Simulation summary

* MnRuNiAl in F-43m, Co substituting for Ru, 1 in 8: PBEsol+DMFT largest paramagnetic-state d-shell local moment at long times 3.451 Bohr magnetons, largest instantaneous d-shell moment m_inst 3.637 Bohr magnetons
* Rh2BaP2 in I4/mmm, no. 139, iridium at the rhodium position, 1 of 10 replaced: PBEsol+DMFT largest paramagnetic-state d-shell local moment at long times 0.079 Bohr magnetons, largest instantaneous d-shell moment m_inst 1.205 Bohr magnetons
* ZrMn2CSi in Cmcm, no. 63, iron at the manganese position, 1 of 12 replaced: PBEsol+DMFT largest paramagnetic-state d-shell local moment at long times 0.795 Bohr magnetons, largest instantaneous d-shell moment m_inst 2.035 Bohr magnetons
* IrRhAl4, (010) film, about 7 Å thick (on the ordered crystal's own axes), with Pt for the outermost Al: PBEsol+DMFT largest paramagnetic-state d-shell local moment at long times 0.131 Bohr magnetons, largest instantaneous d-shell moment m_inst 1.154 Bohr magnetons, quasiparticle mass enhancement 1/Z 1.056